Calculated properties

According to HSE06, a Vac_O center in double perovskite barium indium tantalate (remark: further charges may be stable) has a transition level above valence band (+2/+1) of 3.01 eV, a transition level below conduction band (+2/+1) of 2.87 eV, a transition level above valence band (+1/0) of 3.03 eV, a transition level below conduction band (+1/0) of 2.85 eV, a transition level above valence band (0/-1) of 5.08 eV and a transition level below conduction band (0/-1) of 0.80 eV.

At the DD-RSH-CAM level, a Ta_Zn center in Zn2TaN3 (Cmc21) shows a transition level above valence band (0/-1) of 3.78 eV and a transition level below conduction band (0/-1) of 0.26 eV.

At the PBE0 level, the (W_Hf + Ba_Hf) complex in monoclinic hafnium oxide (remark: the host may rearrange around Ba_Hf–W_Hf(+2)) shows a transition level above valence band (+2/+1) of 0.91 eV.

According to r²SCAN with HSE06 band edges, a Tb_Sr center in SrCuTeF (P4/nmm) (remark: 4f levels left out) has a transition level above valence band (+1/0) of 1.62 eV, a transition level below conduction band (+1/0) of 0.92 eV, a transition level above valence band (0/-1) of 1.99 eV and a transition level below conduction band (0/-1) of 0.56 eV.

According to DD-RSH-CAM, a Vac_S center in ordered CdSe0.25S0.75 (Pmn21) (Wyckoff site 4b, x = 0.25, y = 0.33, z = 0.11) (remark: further charges may be stable) has a transition level above valence band (+2/0) of 1.58 eV and a transition level below conduction band (+2/0) of 1.03 eV.

According to DD-RSH-CAM, a Bi_i center in Bi25GaO39 (P1) has a transition level above valence band (+3/+1) of 3.06 eV and a transition level below conduction band (+3/+1) of 0.99 eV.

According to HSE06, a H_i center in ordered Sn0.75Ge0.25O2 (Immm) has a transition level above valence band (+1/0) of 2.87 eV and a transition level below conduction band (+1/0) of 0.02 eV.

According to r2SCAN, Mg on Zr's site next to N on O's site in monoclinic ZrO2 (P21/c) has a transition level above valence band (+3/+2) of 0.74 eV, a transition level above valence band (+2/+1) of 1.27 eV, a transition level above valence band (+1/0) of 1.56 eV and a transition level above valence band (0/-3) of 1.76 eV.

According to r²SCAN with HSE06 band edges, C vacancy in Ho2Si4CN6 (P21/c) (remark: further charges may be stable; 4f levels left out) has a transition level above valence band (0/-1) of 3.38 eV, a transition level below conduction band (0/-1) of 1.04 eV, a transition level above valence band (-1/-2) of 3.54 eV, a transition level below conduction band (-1/-2) of 0.89 eV, a transition level above valence band (-2/-3) of 4.36 eV and a transition level below conduction band (-2/-3) of 0.06 eV.

According to HSE06, a F_O center in double perovskite Ba2ScTaO6 (remark: further charges may be stable) has a transition level above valence band (+1/0) of 4.66 eV and a transition level below conduction band (+1/0) of 0.00 eV.

According to DD-RSH-CAM, a Vac_N center in thorium nitride fluoride (R-3m) has a transition level above valence band (+3/+2) of 1.34 eV and a transition level below conduction band (+3/+2) of 2.59 eV.

According to r²SCAN with HSE06 band edges, a Zr_La center in LaZnSbO (P4/nmm) has a transition level above valence band (+1/0) of 0.54 eV and a transition level below conduction band (+1/0) of 0.04 eV.

According to r²SCAN with HSE06 band edges, a Sn_In center in indium nitrate (Cc) has a transition level above valence band (+1/-1) of 2.85 eV and a transition level below conduction band (+1/-1) of 2.45 eV.

According to HSE06, In on Cd's site in CdGaSbS (R3m) has a transition level above valence band (+1/0) of 0.90 eV and a transition level below conduction band (+1/0) of 0.01 eV.

According to HSE06, a Vac_Ag center in stannite Ag2CdGeSe4 (I-42m) has a transition level above valence band (0/-1) of 0.05 eV and a transition level below conduction band (0/-1) of 0.82 eV.

At the HSE06 level, Hg vacancy in HgBeS2 (Pna21) shows a transition level above valence band (+2/-2) of 0.84 eV and a transition level below conduction band (+2/-2) of 1.74 eV.